* InSiO (R-3m): RPA@r²SCAN (remark: doubtful: it includes the strain energy of another functional's geometry) ΔE_f -0.7 eV per atom
* Ba3AsClBr2 (No. 123): PET-OMat-S (machine-learned potential) ΔE_f -2.0 eV per atom
* Bi2RuScO6 (No. 123): LDA (remark: doubtful: it includes the strain energy of another functional's geometry) ΔE_f -1.9 eV per atom
* Ru2Ge (No. 189): r²SCAN ΔE_f 0.0 eV per atom
* MgAl2O4 (magnesium aluminium oxide) (No. 64): GGA-PBEsol ΔE_f -2.9 eV per atom; vs expt.: MgAl2O4 (Fd-3m): formation enthalpy -3.4041 eV/atom (298.15 K, oxide melt solution calorimetry)
* Co2WGe3 (P-4m2): GGA-PBEsol ΔE_f -0.2 eV per atom
* CaGeSe2O8 (No. 166): r²SCAN ΔE_f -1.2 eV per atom
* ordered Hf0.5Zr0.5SeTe (No. 8): HSE06+D3(BJ) (remark: doubtful: it includes the strain energy of another functional's geometry) ΔE_f -1.3 eV per atom
* ordered In0.5Al0.5Sb0.25As0.75 (No. 156): vdW-DF-C09 ΔE_f -0.2 eV per atom
* Ba2Ca2PBiS (No. 107): rSCAN (remark: doubtful: it includes the strain energy of another functional's geometry) ΔE_f -1.5 eV per atom
* ordered In2.5Ga0.5Te4 (No. 82): MACE-MPA-0 (machine-learned potential) ΔE_f -0.3 eV per atom
* AgMnZnAsTe4 (I-4): BEEF-vdW ΔE_f -0.1 eV per atom
* PbSb2O6 (P-31m): HSE06 ΔE_f -1.5 eV per atom
* Mg2Hf2Nb (No. 139): PET-OMat-S (machine-learned potential) (remark: doubtful: it relaxed to a cell whose proportions differ from the given one's by over 8%) ΔE_f 0.1 eV per atom
* Mo2VTe6 (No. 12): LDA (remark: doubtful: it includes the strain energy of another functional's geometry) ΔE_f -0.2 eV per atom
* Ru2PtNiAl4 (No. 99): optB88-vdW ΔE_f -0.8 eV per atom